a mean-field microkinetic model on optB88-vdW//rev-vdW-DF2 (worse than guessing on published processes) run on thermal ALD of Ni on Ni(111) from Ni(CH2CHCH2)Cp, then NH3, then H2, doses: 10 Pa for 2 s then 100 Pa for 10 s then 100 Pa for 10 s, with 5 s purges (remark: this model missed its lab check; the model has no sink for the precursor's carbon, so any that stays limits growth; self-limited growth) finished: net Ni growth per cycle (300 °C) = 2.1 atoms/nm², net Ni growth per cycle (400 °C) = 2.2 atoms/nm²